First-principles data

LuNa3Cl6 in R3 was studied in DFT-PBEsol, where its elastic Debye temperature equals 198.1 K.
Na2RbBN2 in I4/mmm was studied in DFT-PBEsol, where its elastic Debye temperature equals 308.2 K.
CdKP in P63/mmc was studied in DFT-PBEsol, where its elastic Debye temperature equals 264.9 K.
InCd2AgS4 in I-42m was studied in DFT-PBEsol, where its elastic Debye temperature equals 214.8 K.
Within vdW-DF3-opt1, AlPt2Ta in P4/mmm is found to have an elastic Debye temperature of 272.9 K.
ordered Hg0.5Zn0.5Se in Pna21 was studied in Stillinger-Weber (force field), where its elastic Debye temperature equals 205.2 K.
Within HISS, Li2Al2SeS3 in C2 is found to have an elastic Debye temperature of 380.7 K.
Within optB88-vdW, AlGa2ScN4 in P-4m2 is found to have an elastic Debye temperature of 574.3 K.
Al3PAs2 in Imm2 was studied in PET-MAD-S 1.6 (machine-learned potential), where its elastic Debye temperature equals 423.3 K.
Within DFT-PBEsol, Rb3InI4 in Cmmm is found to have an elastic Debye temperature of 109.5 K.
Within BLYP, PbCd3S4 in Pm-3m is found to have an elastic Debye temperature of 246.3 K.
Zn2Cd3Se4Te in Cm was studied in MACE-MPA-0 (machine-learned potential), where its elastic Debye temperature equals 193.5 K.
Within hybrid DFT (HSE06), Zr2WSi6 in C222 is found to have an elastic Debye temperature of 601.0 K.
Sc4AsP2Te in Cmmm was studied in hybrid DFT (HSE06), where its elastic Debye temperature equals 451.1 K.
GaCdNi in Amm2 was studied in DFT-PBEsol, where its elastic Debye temperature equals 308.4 K.
Within DFT-PBEsol, Ti2GeN in R-3m is found to have an elastic Debye temperature of 433.0 K.